1. O8SSeTe2 in Cm, No. 8: PBEsol (remark: doubtful) directionally averaged hole effective mass (harmonic mean) 2.815 m0
2. magnesium scandium telluride (MgSc2Te4) in R-3m, No. 166: HSE06+D3 computed smallest direct gap 2.373 eV
3. BaZn3In intermetallic in I4mm, No. 107: HSE06 atomic volume 25 A^3/atom
4. NbW4 intermetallic in I4/mmm, No. 139: r2SCAN intrinsic resistivity at 300 K 5 micro-ohm cm